Crystal	Symmetry	measured	Theory	Result
CuRbF4	P4/mbm	-	r2SCAN meta-GGA	max. atomic moment 1.10 Bohr magnetons; Js 0.00 T; energy change from FM to the most stable non-FM ordering -219 meV per magnetic atom
alpha-CsCl	Pm-3m	bulk modulus 18.2 GPa (CsCl type, 300 K, adiabatic)	PBEsol, Reuss's bound at 300 K	BR (300 K, PBEsol) 14.6 GPa
Cu2ZnSiTe4	I-4	-	r2SCAN with spin-orbit coupling	r2SCAN spin splitting at the conduction band minimum 3 meV; αR (CBM, r2SCAN) 0.26 eV Å; uniaxial spin fraction at the CB edge (r2SCAN) 68 %; overall proportion of CBM spin polarization along one axis from r2SCAN 35 %; valley splitting energy at the top of the valence band with the r2SCAN meta-GGA 0.000 meV
InZn2AgTe4	I-42m	-	HSEsol	calculated band gap 1.49 eV